Simulation summary

## [Sb(NH<sub>2</sub>OH)(OH)<sub>3</sub>] in aqueous solution, seesaw, singlet, ligand bound by 1 amine N, protonated at O on N; ligand, in any protonation state: hydroxylamine
ωB97M-V/SMD//B3LYP-D4 with no outer waters results
Sb–N(amine) Wiberg bond index: 0.23
smallest WBI between Sb and coordinated OH⁻: 0.62
Sb–OH Wiberg bond order (highest value): 0.69